{"compound": "Na7TlCl8", "space_group": "Fm-3m", "method": "r2SCAN+rVV10", "calculated density [g/cm^3]": 2.90, "formation energy ΔEcp relative to the most competing phases [meV per atom]": 35, "atomization energy per atom [eV/atom]": 3.29}